Simulation summary

compound, space group, system, theory, remark, E_surf [J m-2]
FeCoNi, Pnma, "(001) surface plane, 11.2 Å thick film", GGA-PBEsol, -, 2.72
MgPtNiAl, F-43m, "(110) surface plane, 17.0 Å thick film", HSE, doubtful: it includes the strain energy of another functional's geometry, 1.30
Co3Ga4, R-3m, "(0001) surface plane, 19.2 Å thick film", PET-OMat-S (machine-learned potential), -, 1.26
HgSn3SbAs, P21/m, "(100) surface plane, 8.7 Å thick film", HSE, doubtful: it includes the strain energy of another functional's geometry, 0.22
Y2IrSi2, P4/mbm, "(100) surface, 9.7 Å film", r2SCAN+SOC, -, 1.56
ScSe (scandium monoselenide), P-6m2, "(11-20) surface plane, 5.4 Å thick film", GGA-PBEsol, -, 1.03
HfTaC2, P4/nmm, "(100) surface plane, 6.4 Å thick film", PET-OMat-S (machine-learned potential), -, 3.08
HfZr2MoC4, R3m, "(11-20) surface plane, 4.8 Å thick film", HSE, doubtful: it includes the strain energy of another functional's geometry, 3.43
MgLa2PtO6, P21/c, "(010) surface, 5.6 Å film", r2SCAN+D3(BJ)-ATM, -, 1.74
BaPdO3, C2/m, "(100) surface plane, 19.5 Å thick film", HSE, -, 0.42
LaPdGaAl2, Imm2, "(100) surface, 8.6 Å film", r²SCAN, -, 1.26
Nb2TiMoC4, I-4m2, "(100) surface plane, 11.0 Å thick film", HSE, doubtful: it includes the strain energy of another functional's geometry, 1.50
TaVW4, P4/mmm, "(110) surface, 8.9 Å film", GGA-PBEsol, -, 3.34
Zr3Fe2Cu, P4/mmm, "(110) surface plane, 8.8 Å thick film", LDA, doubtful: it includes the strain energy of another functional's geometry, 1.96
ScV2B6, P6/mmm, "(10-10) surface plane, 13.6 Å thick film", SevenNet-l3i5 (machine-learned potential), -, 3.23
HfTa4Si3, I4/mcm, "(101) surface plane, 6.8 Å thick film", HSE, doubtful: it includes the strain energy of another functional's geometry, 2.11
BaZnSn, P63/mmc, "(11-20) surface, 7.0 Å film", r²SCAN, -, 0.78
CsCdTlCl6, P312, "(11-20) surface, 10.2 Å film", HISS, doubtful: it includes the strain energy of another functional's geometry, 0.13
Ba3Sr4, I4/mmm, "(101) surface plane, 4.7 Å thick film", r²SCAN, -, 0.38
Pd4AuSn, C2/m, "(010) surface plane, 7.9 Å thick film", r²SCAN, -, 1.47
Ti2Ni2GeSi, Pmc21, "(010) surface plane, 14.0 Å thick film", GGA-PBEsol, -, 2.58
Mg4ZrZn5, P4/mmm, "(110) surface plane, 4.5 Å thick film", WC, doubtful: it includes the strain energy of another functional's geometry, 1.10
ScNbGe, P4/nmm, "(001) surface plane, 14.8 Å thick film", LDA, doubtful: it includes the strain energy of another functional's geometry, 1.23
Sc5CoAg4, P4/mmm, "(110) surface plane, 4.6 Å thick film", GGA-PBEsol, -, 1.25